Simulation summary

Compound  Case  Method  Remark  Share of surface-reflected electrons that conserve k∥  Fraction of electrons undergoing interband reflection
thin TaN layer, melted and quenched, on top of an hcp-Ru(112̄0) surface  layer of 45 atoms per nm², mean of 2 samples, 80 Å² surface cell  r2SCAN  not checked against measurements; a learned potential made the layer  0.60  0.49
fcc Rh(110) with one adsorbed C atom per cell  123 Å² surface cell  r2SCAN  not checked against measurements  0.78  0.30
P-3m1 Pt2Al3(01-12) with one adsorbed C atom per cell  151 Å² surface cell  r2SCAN  not checked against measurements  0.45  0.56
fluorite NiSi₂(111) slab with 4.0 O atoms per nm² placed at random on its Si-terminated surface and then annealed  mean of 2 samples, cut with its top layer 0.78 Å above the next (Ni) layer, 151 Å² surface cell  r2SCAN  not checked against measurements  0.61  0.35
Cl-adsorbed bcc Mo(111), 1 Cl atom per simulation cell  155 Å² surface cell  r2SCAN  not checked against measurements  0.89  0.47
annealed O adlayer on MnP-type RhSi(010), randomly deposited, areal density 7.8 atoms/nm²  mean of 2 samples, 142 Å² surface cell  r2SCAN  not checked against measurements  0.58  0.57
L12 Al3Zr(111) roughened by 0.5 monolayer of its own atoms on random lattice sites  mean of 2 samples, 116 Å² surface cell  r2SCAN  not checked against measurements; a wider cell would probably scatter more  0.56  0.22
(110) face of IrAl in the CsCl structure carrying 0.75 monolayer of its constituent atoms distributed randomly over lattice sites  mean of 2 samples, 101 Å² surface cell  r2SCAN  not checked against measurements; a wider cell would probably scatter more  0.77  0.12
Si-terminated C54 TiSi2(010) with a flat, clean surface  cut with its top layer 0.72 Å above the next (Ti) layer, 163 Å² surface cell, with a the shortest axis and c the longest  r2SCAN  not checked against measurements; the bare face reconstructs in this cell  0.76  0.37
fcc Ir(111) roughened by a compact island of about half a monolayer of its own atoms  102 Å² surface cell  r2SCAN  not checked against measurements  0.29  0.48
Al-terminated L12 Al3Sc(100) under a thin melt-quenched TiN layer  layer of 43 atoms per nm², mean of 2 samples, 134 Å² surface cell  r2SCAN  not checked against measurements; a learned potential made the layer; so thin a layer can crystallize, which makes the result depend on the cell  0.29  0.36
Ta/RuAl(110), CsCl-type substrate, one adsorbed Ta atom per cell  101 Å² surface cell  r2SCAN  not checked against measurements  0.64  0.34
fcc Rh(100) under a thin melt-quenched SiO2 layer deposited with about 4 extra O atoms per nm²  layer of 43 atoms per nm², mean of 2 samples, 116 Å² surface cell  r2SCAN  not checked against measurements; a learned potential made the layer  0.23  0.51
CsCl-type RhAl(110) under a thin melt-quenched SiO2 layer deposited with about 4 extra O atoms per nm²  layer of 43 atoms per nm², mean of 2 samples, 100 Å² surface cell  r2SCAN  not checked against measurements; a learned potential made the layer; a wider cell would probably scatter more  0.81  0.15
bcc W(110) roughened by a two-layer-high mound of about one monolayer of its own atoms  114 Å² surface cell  r2SCAN  not checked against measurements  0.30  0.42
fcc Ir(111) under a thin melt-quenched TiN layer  layer of 45 atoms per nm², mean of 2 samples, 102 Å² surface cell  r2SCAN  not checked against measurements; a learned potential made the layer; so thin a layer can crystallize, which makes the result depend on the cell  0.57  0.44